Computed values

Compound; Space group; Case; Functional; Remark; Result
hexagonal FLaSe; #187; evaluated at temperature T = 600 K; DFT (r2SCAN); -; "lattice thermal conductivity (a) 3.4 W/(m K); lattice thermal conductivity (b) 3.4 W/(m K); lattice thermal conductivity (c) 3.1 W/(m K)"
tetragonal Ga2MgTe4; #121; evaluated at temperature T = 300 K; r2SCAN+rVV10; -; "lattice thermal conductivity 6.6 W/(m K); isotopically pure lattice thermal conductivity 6.7 W/(m K); lattice thermal conductivity in 100 nm grains 3.9 W/(m K); lattice thermal diffusivity 5.2 mm²/s; isochoric heat capacity 1.25 MJ/(m³ K); heat capacity weighted anharmonic linewidth percent of frequency 0.81"
orthorhombic BBa3PS7; #62; evaluated at temperature T = 300 K; r2SCAN+rVV10; -; "lattice thermal conductivity (a) 0.65 W/(m K); lattice thermal conductivity (b) 0.77 W/(m K); lattice thermal conductivity (c) 0.65 W/(m K)"
monoclinic AlBr6Ir; #5; evaluated at temperature T = 600 K; r2SCAN+rVV10; -; "lattice thermal conductivity 2.2 W/(m K); isotopically pure lattice thermal conductivity 2.2 W/(m K); lattice thermal conductivity in 100 nm grains 1.6 W/(m K); lattice thermal diffusivity 1.4 mm²/s; isochoric heat capacity 1.54 MJ/(m³ K); heat capacity weighted anharmonic linewidth percent of frequency 2.6"
monoclinic Ca2InO6Ru; #14; evaluated at temperature T = 300 K; DFT (r2SCAN); -; "lattice thermal conductivity (a) 4.8 W/(m K); lattice thermal conductivity (b) 4.8 W/(m K); lattice thermal conductivity (c) 4.8 W/(m K)"
orthorhombic Ag2SSnTe2; #36; evaluated at temperature T = 300 K; r2SCAN+rVV10; -; "lattice thermal conductivity 0.43 W/(m K); isotopically pure lattice thermal conductivity 0.43 W/(m K); lattice thermal conductivity in 100 nm grains 0.35 W/(m K); lattice thermal diffusivity 0.32 mm²/s; isochoric heat capacity 1.35 MJ/(m³ K); heat capacity weighted anharmonic linewidth percent of frequency 7.7"
tetragonal GeN4SiZn2; #121; evaluated at temperature T = 300 K; DFT (r2SCAN); -; "lattice thermal conductivity 60 W/(m K); isotopically pure lattice thermal conductivity 68 W/(m K); lattice thermal conductivity in 100 nm grains 18 W/(m K); lattice thermal diffusivity 23 mm²/s; isochoric heat capacity 2.59 MJ/(m³ K); heat capacity weighted anharmonic linewidth percent of frequency 0.55"
monoclinic AsSbSnZn; #9; evaluated at temperature T = 600 K; r2SCAN+rVV10; -; "lattice thermal conductivity (a) 5.3 W/(m K); lattice thermal conductivity (b) 5.2 W/(m K); lattice thermal conductivity (c) 5.6 W/(m K)"
monoclinic Al2CrGaS6; #15; evaluated at temperature T = 600 K; DFT (r2SCAN); -; "lattice thermal conductivity 2.4 W/(m K); isotopically pure lattice thermal conductivity 2.4 W/(m K); lattice thermal conductivity in 100 nm grains 1.7 W/(m K); lattice thermal diffusivity 1.1 mm²/s; isochoric heat capacity 2.09 MJ/(m³ K); heat capacity weighted anharmonic linewidth percent of frequency 4.6"
trigonal CaF6Zn2; #162; evaluated at temperature T = 300 K; DFT (r2SCAN); -; "lattice thermal conductivity 5.2 W/(m K); isotopically pure lattice thermal conductivity 5.2 W/(m K); lattice thermal conductivity in 100 nm grains 3.9 W/(m K); lattice thermal diffusivity 1.8 mm²/s; isochoric heat capacity 2.79 MJ/(m³ K); heat capacity weighted anharmonic linewidth percent of frequency 3.1"
rhombohedral CrMo2O6V; #146; evaluated at temperature T = 600 K; r2SCAN+U; -; "lattice thermal conductivity 11 W/(m K); isotopically pure lattice thermal conductivity 11 W/(m K); lattice thermal conductivity in 100 nm grains 7.4 W/(m K); lattice thermal diffusivity 3.2 mm²/s; isochoric heat capacity 3.49 MJ/(m³ K); heat capacity weighted anharmonic linewidth percent of frequency 1.8"
orthorhombic BaPdS2; #63; evaluated at temperature T = 300 K; r2SCAN+rVV10; -; "lattice thermal conductivity (a) 1.9 W/(m K); lattice thermal conductivity (b) 1.9 W/(m K); lattice thermal conductivity (c) 2.9 W/(m K)"
rhombohedral BiCa2O6Sb; #146; evaluated at temperature T = 300 K; DFT (r2SCAN); -; "lattice thermal conductivity 3.5 W/(m K); isotopically pure lattice thermal conductivity 3.5 W/(m K); lattice thermal conductivity in 100 nm grains 2.4 W/(m K); lattice thermal diffusivity 1.5 mm²/s; isochoric heat capacity 2.37 MJ/(m³ K); heat capacity weighted anharmonic linewidth percent of frequency 2.8"
HfZrC2; P4/mmm; at 600 K; DFT (r2SCAN); "metallic, and in good metals electrons carry most of the heat; by r2SCAN, their part is 44 W/(m K) at 300 K; the lattice part leaves out scattering by electrons, so may be too high"; "lattice thermal conductivity (a) 20 W/(m K); lattice thermal conductivity (b) 20 W/(m K); lattice thermal conductivity (c) 15 W/(m K)"
τ-B6Co23; -; evaluated at temperature T = 600 K; DFT (r2SCAN); "metallic, and in good metals electrons carry most of the heat; by PBEsol, their part is 29 W/(m K) at 300 K; the lattice part leaves out scattering by electrons, so may be too high"; "lattice thermal conductivity 3.2 W/(m K); isotopically pure lattice thermal conductivity 3.2 W/(m K); lattice thermal conductivity in 100 nm grains 2.7 W/(m K); lattice thermal diffusivity 0.77 mm²/s; isochoric heat capacity 4.12 MJ/(m³ K); heat capacity weighted anharmonic linewidth percent of frequency 2.2"
rhombohedral I12MnTb7; #148; evaluated at temperature T = 300 K; r2SCAN+rVV10; -; "lattice thermal conductivity 0.66 W/(m K); isotopically pure lattice thermal conductivity 0.66 W/(m K); lattice thermal conductivity in 100 nm grains 0.50 W/(m K); lattice thermal diffusivity 0.59 mm²/s; isochoric heat capacity 1.11 MJ/(m³ K); heat capacity weighted anharmonic linewidth percent of frequency 2.1"
Ba3ZnNb2O9; P-3m1; at 300 K; DFT (r2SCAN); -; "lattice thermal conductivity (a) 4.0 W/(m K); lattice thermal conductivity (b) 4.0 W/(m K); lattice thermal conductivity (c) 3.5 W/(m K)"
orthorhombic Al2Ca5P6; #55; evaluated at temperature T = 600 K; DFT (r2SCAN); -; "lattice thermal conductivity (a) 2.1 W/(m K); lattice thermal conductivity (b) 1.8 W/(m K); lattice thermal conductivity (c) 3.0 W/(m K)"
olivine GeMn2S4; -; evaluated at temperature T = 600 K; DFT (r2SCAN); -; "lattice thermal conductivity 1.3 W/(m K); isotopically pure lattice thermal conductivity 1.3 W/(m K); lattice thermal conductivity in 100 nm grains 1.1 W/(m K); lattice thermal diffusivity 0.66 mm²/s; isochoric heat capacity 1.99 MJ/(m³ K); heat capacity weighted anharmonic linewidth percent of frequency 6.9"
Li4P2O7; P-1; at 300 K; DFT (r2SCAN); -; "lattice thermal conductivity (a) 5.9 W/(m K); lattice thermal conductivity (b) 5.4 W/(m K); lattice thermal conductivity (c) 6.1 W/(m K)"
Ba2ScAlTe5; Cmc21; at 300 K; r2SCAN+rVV10; -; "lattice thermal conductivity (a) 2.6 W/(m K); lattice thermal conductivity (b) 0.63 W/(m K); lattice thermal conductivity (c) 0.94 W/(m K)"
monoclinic BaNiNpO6; #5; evaluated at temperature T = 300 K; r2SCAN+U; -; "lattice thermal conductivity 2.9 W/(m K); isotopically pure lattice thermal conductivity 2.9 W/(m K); lattice thermal conductivity in 100 nm grains 2.2 W/(m K); lattice thermal diffusivity 1.3 mm²/s; isochoric heat capacity 2.14 MJ/(m³ K); heat capacity weighted anharmonic linewidth percent of frequency 2.8"
orthorhombic FOY; #62; evaluated at temperature T = 600 K; DFT (r2SCAN); -; "lattice thermal conductivity 4.1 W/(m K); isotopically pure lattice thermal conductivity 4.1 W/(m K); lattice thermal conductivity in 100 nm grains 3.5 W/(m K); lattice thermal diffusivity 1.4 mm²/s; isochoric heat capacity 2.87 MJ/(m³ K); heat capacity weighted anharmonic linewidth percent of frequency 4.8"
trigonal N3Sc2Y; #164; evaluated at temperature T = 300 K; DFT (r2SCAN); -; "lattice thermal conductivity (a) 16 W/(m K); lattice thermal conductivity (b) 16 W/(m K); lattice thermal conductivity (c) 15 W/(m K)"